Simulation summary

With PBE+D3, we obtain for a (100) slab of Cd2ZnS2Se [I-4m2, #119] (8.1 Å film) an electron affinity of 4.11 eV.
Calculations on a (110) slab of thortveitite-type In2Si2O7 (15.7 Å film) with HSE06@PBE yield an electron affinity of 4.68 eV.
With GGA-PBEsol, we obtain for a (11-20) slab of LiBiO3 [R-3c, #167] (10.9 Å film) an electron affinity of 7.49 eV.
Calculations on a (11-20) slab of In3P2As [P3m1, #156] (6.3 Å film) with HSE yield an electron affinity of 4.43 eV.
Calculations on a (110) slab of chalcopyrite BeSnP2 (5.7 Å film) with GGA-PBE yield an electron affinity of 4.96 eV.
With GGA-PBE, we obtain for the (010) surface of In2GaP2As [Imm2] (6.1 Å film) an electron affinity of 4.44 eV.
With HSE06@PBE, we obtain for a sheet of Mo2SeS3 [Cm, #8] (1 layer) an electron affinity of 3.60 eV.
With HSE, we obtain for a (11-20) slab of Ga2AlAsSb2 [P3m1, #156] (6.4 Å film) an electron affinity of 4.54 eV.
With HSE06@PBE, we obtain for a (11-20) slab of Zn2SSe [P3m1, #156] (7.9 Å film) an electron affinity of 3.42 eV.
Calculations on the (100) surface of Ga2AlSbAs2 [I-4m2] (4.1 Å film) with r²SCAN yield an electron affinity of 3.76 eV.
Calculations on a (11-20) slab of CuPt-ordered In2AsSb [R3m, #160] (6.7 Å film) with r2SCAN+D3(BJ) yield an electron affinity of 4.41 eV.
With r²SCAN, we obtain for a sheet of Zr2SSe2Te an electron affinity of 5.00 eV.
With GGA-PBEsol, we obtain for the (11-20) surface of MgIn2TiN4 [P-6m2] (3.5 Å film) an electron affinity of 3.54 eV.
Calculations on a (110) slab of zincblende MgSe (8.4 Å film) with rSCAN yield an electron affinity of 3.22 eV.
Calculations on a (010) slab of NaLiS2 [C2/m, #12] (11.4 Å film) with GGA-PBE yield an electron affinity of 3.58 eV.
Calculations on the (110) surface of H4FeO2Cl2 [C2/m] (17.3 Å film) with GGA-PBE yield an electron affinity of 3.99 eV.
With PBE+D3, we obtain for the (110) surface of zinc-blende GaP [F-43m] (9.7 Å film) an electron affinity of 4.30 eV. As measured, the (110) surface of GaP (F-43m) has an electron affinity of 3.45 eV (single crystal, (110) face, cleaved surface, approximate preliminary value, photoemission).
With LDA, we obtain for a (110) slab of zincblende GaSb (4.4 Å film) an electron affinity of 4.20 eV. When it is measured, the electron affinity is 4.06 eV (single crystal, (110) face, photoelectric threshold minus gap).
With PBE+U, we obtain for a (100) slab of CdZn2S3 [I-4m2, #119] (3.9 Å film) an electron affinity of 3.59 eV.
With HSE, we obtain for a (001) film of SrH2 (about 14 Å thick, with Br for the outermost H) an electron affinity of 2.28 eV.
Calculations on a (001) slab of tetragonal PbWO4 (6.1 Å film) with GGA-PBE yield an electron affinity of 3.75 eV.
With r²SCAN, we obtain for a (11-20) slab of MgCd2O3 [P3m1, #156] (7.0 Å film) an electron affinity of 4.28 eV.
Calculations on a (11-20) slab of Ga2Al2SbAs3 [R3m, #160] (8.3 Å film) with LDA yield an electron affinity of 4.13 eV.
With WC, we obtain for the (11-20) surface of rhombohedral Al4C3 [R-3m] (8.3 Å film) an electron affinity of 3.79 eV.